Calculated properties

| Compound | Symmetry | Method | Remark | m_h* (harmonic average over directions) [m_0] |
|---|---|---|---|---|
| GaF3 | R-3c | PBEsol | doubtful | 5.903 |
| BeHg3S4 | P-43m, cubic | rSCAN | - | 0.901 |